Simulation summary

surface reaction (CH₃)₂NNH₂* → N(CH₃)₂* + NH₂* on the (0001) facet of Ru precovered with 1.9 1,3-CHD nm⁻², 1.59 nm² cell, chd: 1,3-cyclohexadiene; r2SCAN+rVV10//rev-vdW-DF2 (remark: the same calculation in rev-vdW-DF2 missed its lab check on clean surfaces' barriers; the clean surface's cell may differ in width); transition-state destabilisation relative to the clean surface, both energies referenced to the gas (positive = less stable): 0.67 eV